Calculated properties

Hf₃Te₄S₂ (P3m1); r2SCAN+rVV10; mean Bader charge (Hf) 1.94 e; mean Bader charge (Te) -0.86 e; mean Bader charge (S) -1.18 e
NiRuGe (Cm); r2SCAN; mean Bader charge (Ni) -0.01 e; mean Bader charge (Ru) -0.27 e; mean Bader charge (Ge) 0.28 e
rhombohedral CsGeCl3 (R3m); r2SCAN+rVV10; mean Bader charge (Cs) 0.89 e; mean Bader charge (Ge) 1.15 e; mean Bader charge (Cl) -0.68 e
Ta₄Ga₂N (Pbam); r2SCAN; mean Bader charge (Ta) 0.78 e; mean Bader charge (Ga) -0.63 e; mean Bader charge (N) -1.85 e
La4PdSi3 (Pmm2); r2SCAN; mean Bader charge (La) 1.26 e; mean Bader charge (Pd) -1.41 e; mean Bader charge (Si) -1.22 e
Cs₂TlAlF₆ (Fm3̄m); r2SCAN; mean Bader charge (Cs) 0.92 e; mean Bader charge (Tl) 0.88 e; mean Bader charge (Al) 2.63 e; mean Bader charge (F) -0.89 e
LaIr₄In₆ (I4̄2m); r2SCAN; mean Bader charge (La) 1.54 e; mean Bader charge (Ir) -1.16 e; mean Bader charge (In) 0.52 e
BiPaO₄ (I4₁/amd); r2SCAN; mean Bader charge (Bi) 2.07 e; mean Bader charge (Pa) 2.97 e; mean Bader charge (O) -1.26 e
Nb2NiRuSn2 (I-42d); r2SCAN; mean Bader charge (Nb) 1.19 e; mean Bader charge (Ni) -1.01 e; mean Bader charge (Ru) -1.31 e; mean Bader charge (Sn) -0.03 e
MgCuAu4 (C2/m); r2SCAN; mean Bader charge (Mg) 1.65 e; mean Bader charge (Cu) 0.32 e; mean Bader charge (Au) -0.49 e
SrBiCuS3 (P21/m); r2SCAN; mean Bader charge (Sr) 1.54 e; mean Bader charge (Bi) 1.41 e; mean Bader charge (Cu) 0.41 e; mean Bader charge (S) -1.12 e
Cs₂SrYbAs₂ (P4̄m2); r2SCAN+rVV10; mean Bader charge (Cs) 0.67 e; mean Bader charge (Sr) 1.33 e; mean Bader charge (Yb) 1.29 e; mean Bader charge (As) -1.98 e
BeGeAs₂ (I4̄2d); r2SCAN; mean Bader charge (Be) 1.57 e; mean Bader charge (Ge) 0.51 e; mean Bader charge (As) -1.04 e
KAcSn2Cl8 (P-1); r2SCAN+rVV10; mean Bader charge (K) 0.87 e; mean Bader charge (Ac) 2.28 e; mean Bader charge (Sn) 1.34 e; mean Bader charge (Cl) -0.73 e
Ba₂Pd₆InSb (R3̄m); r2SCAN; mean Bader charge (Ba) 1.37 e; mean Bader charge (Pd) -0.56 e; mean Bader charge (In) 0.47 e; mean Bader charge (Sb) 0.16 e
Sc₅Au₂Ga₂ (Cmce); r2SCAN; mean Bader charge (Sc) 1.55 e; mean Bader charge (Au) -1.99 e; mean Bader charge (Ga) -1.88 e
La₃ReO₈ (Cmcm); r2SCAN; mean Bader charge (La) 2.19 e; mean Bader charge (Re) 3.11 e; mean Bader charge (O) -1.21 e
Na₂PoCl₆ (Pnnm); r2SCAN+rVV10; mean Bader charge (Na) 0.88 e; mean Bader charge (Po) 2.03 e; mean Bader charge (Cl) -0.63 e
Mg16HfAl12 (R3m); r2SCAN; mean Bader charge (Mg) 1.37 e; mean Bader charge (Hf) 0.41 e; mean Bader charge (Al) -1.86 e
Sc2Hf2Al (Cmcm); r2SCAN; mean Bader charge (Hf) -0.01 e; mean Bader charge (Al) -1.27 e
Tl2PaBr4Cl2 (C2/m); r2SCAN+rVV10; mean Bader charge (Tl) 0.75 e; mean Bader charge (Pa) 2.35 e; mean Bader charge (Br) -0.63 e; mean Bader charge (Cl) -0.67 e
CsNaMn₂Br₆ (C2/c); r2SCAN+U+rVV10; mean Bader charge (Cs) 0.85 e; mean Bader charge (Na) 0.88 e; mean Bader charge (Mn) 1.32 e; mean Bader charge (Br) -0.73 e
AgHg2NpO6 (P-1); r2SCAN+rVV10; mean Bader charge (Ag) 0.75 e; mean Bader charge (Hg) 1.03 e; mean Bader charge (Np) 2.92 e; mean Bader charge (O) -0.96 e
Sc₆GeTe₃S₂ (C2/m); r2SCAN; mean Bader charge (Sc) 1.58 e; mean Bader charge (Ge) -2.10 e; mean Bader charge (Te) -1.33 e; mean Bader charge (S) -1.69 e